## bilayer of α-In2Se3-type Al2Se3 (fourfold side down) on α-In2Se3-type Al2Se3 (fourfold side up) in AcBbA CbBaC stacking, stacking listed bottom to top, anions in uppercase
optB86b-vdW results
remark: not checked against measurements; sensitive to the choice of valence shells
energy relative to AcBbA BaAcB stacking: -3.87 meV per unit cell
perpendicular distance between facing atomic planes of neighbouring layers: 3.267 Å